Relaxed structures from a DFT study of the gas-phase ligand exchange TaH2(CH3)Cl2 + SiH4 → TaH3Cl2 + SiH3CH3

They can include metastable forms and fragments. Learned potentials proposed many of the starting structures.

The products' complex (1 C, 2 Cl, 9 H, 1 Si and 1 Ta atoms, singlet), relaxed in ωB97X-D3(BJ):
14
pbc="F F F"
Ta -0.525 1.704 0.06
C 0.291 -2.213 -0.424
H -0.53 -2.128 -1.147
H 1.195 -2.579 -0.939
H 0.028 -2.962 0.34
Cl -1.703 3.611 -0.393
Cl 1.017 2.465 1.65
H -2.035 0.99 0.573
H -0.091 1.668 -1.632
Si 0.682 -0.612 0.414
H -0.908 0.176 -0.749
H -0.372 0.085 1.299
H 1.139 0.61 -0.408
H 1.813 -0.814 1.355
